According to AM05, Rb2YScSe4 (space group P2/m) has a hole mass (harmonic mean over directions) of 0.401 m_e.
According to r²SCAN, BaCu (space group R3̄m) has a resistivity from phonons at 300 K (in the basal plane) of 30.58 μΩ cm, a resistivity from phonons at 300 K (along c) of 33.01 μΩ cm, an electron-phonon coupling constant λ of 0.177 and an electrons' mean free path at 300 K of 11.19 nm.
At the BEEF-vdW level, WSiGe (space group P3212) shows a bulk modulus of 193 GPa.
According to GGA-PBEsol, chalcopyrite zinc germanium phosphide (space group I4̄2d) (-1% (110) biaxial strain) has an energy relative to the unstrained cell of 2.246 meV/atom and a mean in-plane stress, positive in tension of -1.845 GPa.
At the rVV10 level, ordered ZrS₁.₅Se₀.₅ (space group C2/m) shows an energy of formation of -1.60 eV per atom.
According to r²SCAN, Cd₄Mg₂S₃Se₃ (space group P3m1) (+2% (0001) biaxial strain) has a lattice constant a of 4.292 Å, a lattice constant c of 20.13 Å, a density of 4.300 g/cm³, a mean distance to the nearest neighbour of 2.561 Å, a shortest distance from S to its first shell of neighbours of 2.457 Å and a longest distance from S to its first shell of neighbours of 2.584 Å.
At the r²SCAN level, Na2Ga2OSe3 (space group C2) (+1% uniaxial strain along [010], other dimensions held) (remark: without LO-TO splitting) shows a top optical phonon of 623 cm⁻¹.
According to PET-OMat-S (machine-learned potential), AgCuLaSc (space group F4̄3m) has a lowest optical phonon at the zone centre (negative if imaginary) of 55.59 cm⁻¹.
According to GGA-PBEsol, Ba₄LuO₁₀Y₃ (space group Cm) has an energy of formation of -3.16 eV per atom.
At the DFT-LDA level, As₄Te₃ (space group R3̄m) shows a density of states within about 0.2 eV of the Fermi level of 0.094 states/eV per atom.
At the GGA-PBEsol level, Rh₂Zr (space group Fd3̄m) shows a density of states within about 0.2 eV of the Fermi level of 1.030 states/eV per atom, a shear modulus (Hill average) of 102.9 GPa, a Young's modulus (Hill average) of 267.7 GPa, an elastic constant C11 of 328.5 GPa, an elastic constant C12 of 171.9 GPa and an elastic constant C44 of 123.6 GPa.
At the GGA-PBEsol level, FrInO₂ (space group I4̄2d) shows a lowest optical phonon at the zone centre (negative if imaginary) of 57.15 cm⁻¹.